First-principles data

formula, symmetry, theory, calculated energy band gap [eV]
Pd4Pt3Cu2, C2/m, r2SCAN, 0.00